polar orthorhombic (Pca21) HfO2 with N on 3.12% of the anion sites and compensating vacancies on 1.56% of the O sites, stress-free, Hf32O61N2 cell, uniform polarization reversal with oxygen crossing the cation planes, through Pbcm | r2SCAN+rVV10 (remark: this method missed its lab check; real films switch at far lower fields) | intrinsic coercive field for forward switching, from the steepest slope of the energy path 20.2 MV/cm | homogeneous-switching coercive field from the path's steepest slope, backward 19.3 MV/cm
polar orthorhombic (Pca21) ZrO2 with Gd on 3.12% of the cation sites and Nb on 3.12% of the cation sites, stress-free, one quasi-random Zr30GdNbO64 cell, uniform polarization reversal with oxygen crossing the cation planes, through Pbcm | r2SCAN+rVV10 (remark: this method missed its lab check; real films switch at far lower fields) | intrinsic coercive field for forward switching, from the steepest slope of the energy path 13.6 MV/cm | homogeneous-switching coercive field from the path's steepest slope, backward 13.7 MV/cm
polar orthorhombic (Pca21) ZrO2 with Y on 6.25% of the cation sites and compensating vacancies on 1.56% of the O sites, stress-free, one quasi-random Zr30Y2O63 cell, uniform polarization reversal through the tetragonal structure | DFT (PBEsol) (remark: the same calculation in r2SCAN+rVV10 missed its lab check; real films switch at far lower fields) | intrinsic coercive field for forward switching, from the steepest slope of the energy path 7.5 MV/cm | homogeneous-switching coercive field from the path's steepest slope, backward 5.8 MV/cm
Ga-substituted wurtzite Al0.67Sc0.33N (8.33% cation-site substitution), (0001) film at -1% biaxial strain, one quasi-random Al28Sc16Ga4N48 cell, uniform polarization reversal through the layered hexagonal structure | DFT (PBEsol) (remark: the same calculation in r2SCAN+rVV10 missed its lab check; real films switch at far lower fields) | intrinsic coercive field for forward switching, from the steepest slope of the energy path 23.9 MV/cm | homogeneous-switching coercive field from the path's steepest slope, backward 24.1 MV/cm